DFT results

Task: estimate the PET-MAD-S 1.6 (machine-learned potential) result for ordered GeS0.75Se0.25 [R-3m].
Answer: E_f -0.16 eV atom⁻¹

Q: What does GGA-PBE give for CsScMo2O8 [P-3m1]?
A: The E_f is -2.46 eV atom⁻¹.

Q: What does LAK give for CdCoO3 [P4/mmm] (P4/mbm before relaxation) (remark: doubtful: it includes the strain energy of another functional's geometry)?
A: The E_f is -1.02 eV atom⁻¹.

Task: estimate the PET-OMAD-S (machine-learned potential) result for WMo2 [I4/mmm].
Answer: E_f 0.00 eV atom⁻¹

Task: estimate the rSCAN result for Hf4CP3 [Pmmm] (remark: doubtful: it includes the strain energy of another functional's geometry).
Answer: E_f -1.25 eV atom⁻¹

Q: What does r2SCAN meta-GGA give for Hf2TiVO8 [Cm]?
A: The E_f is -3.30 eV atom⁻¹.

Task: estimate the GGA-PBEsol result for ZrTaSi2 [Immm].
Answer: E_f -0.45 eV atom⁻¹

Task: estimate the GGA-PBEsol result for Ba2SrTi3O9 [Cmmm].
Answer: E_f -3.23 eV atom⁻¹